First-principles data

1. AsLaZn (#194): hybrid DFT (HSE06) calculated E<sub>gap</sub> 0.0 eV
2. RuO2 (P42/mnm): DFT-LDA E<sub>f</sub> -1.5 eV per atom; vs lab value: formation enthalpy -1.054 eV/atom (tetragonal, 298 K)
3. SnTe<sub>3</sub> (#123): LAK (remark: doubtful) D(E) averaged from about 0.2 eV below to about 0.2 eV above E<sub>F</sub> 0.496 states/eV per atom, average v<sub>F</sub> 9.405 10⁵ m/s
4. Hf<sub>2</sub>O<sub>6</sub>PbSn (#160): revTPSS CBM effective mass 0.36 m₀
5. AlNY<sub>3</sub> (#221): DFT (PBEsol) D(E) averaged from about 0.4 eV below to about 0.4 eV above E<sub>F</sub> 0.381 states/eV per atom, maximum zone-centre vibrational frequency of the computational cell 436.1 cm⁻¹
6. Rb4IBr3F4 (Amm2): DFT (PBEsol) bulk modulus B<sub>0</sub> 21 GPa
7. Al<sub>2</sub>As<sub>4</sub>BGa (#25), at the lattice parameters of GaAl<sub>2</sub>BP<sub>4</sub>: DFT (r2SCAN) calculated E<sub>gap</sub> 0.9 eV
8. Li2ZnSiTe4 (I-42m): PET-OMAD-S (machine-learned potential) E<sub>f</sub> -0.5 eV per atom
9. GaLa<sub>3</sub>Sn<sub>2</sub> (#164): DFT (PBEsol) average volume per atom 29 Å³/atom
10. Bi<sub>3</sub>SbSe<sub>2</sub>Te<sub>4</sub> (#160): vdW-DF3-opt1 hole effective mass (harmonic mean over directions) 0.280 m₀
11. Cd<sub>2</sub>PbSSe<sub>2</sub> (#156): r2SCAN-L calculated smallest direct gap 1.212 eV
12. Cs<sub>2</sub>F<sub>5</sub>MoO (#107), under biaxial strain of -3.6% in the (001) plane: DFT-LDA magnetic moment 0.1 Bohr magnetons per atom